First-principles data

Calculations on O vacancy close to the Ge(001)/SiO2 interface (5.3 Å into the amorphous SiO2 from interface 2, at a site bonded to 2 Si) with TASK (remark: one site in one model; the same calculation in HSE06 missed its lab check) yield a U_eff (q = +1) of -2.04 eV. Calculations on In on Hf's site near the interface of amorphous HfO2 on amorphous In2O3 (0.4 Å into the amorphous HfO2 from interface 1, at a site bonded to 6 O) with TASK (remark: one site in one model; involves a charge at which the stack's own anions bond to each other; not converged with the cell's size; the same calculation in HSE06 missed its lab check) yield a U_eff (q = 0) of -0.20 eV.